When ZrSr2Cl8 (P-1) (species: H2O) is calculated with r2SCAN+rVV10, the −ΔE_rxn for H2O uptake is 0.94 eV per molecule and the first-step H2O uptake by mass is 9.8 %.
When Be4KAsSe3 (Amm2) (species: H2O) is calculated with rev-vdW-DF2, the −ΔE_rxn for H2O uptake is 3.24 eV per molecule and the first-step H2O uptake by mass is 2.1 %.